CoAgInSb in #10; DFT (r2SCAN); mean Ag-site bond distance (CN = 8) 2.749 angstrom
Ag3AuIn5Sn3 in #8; DFT (r2SCAN); mean Ag-site bond distance (CN = 8) 2.877 angstrom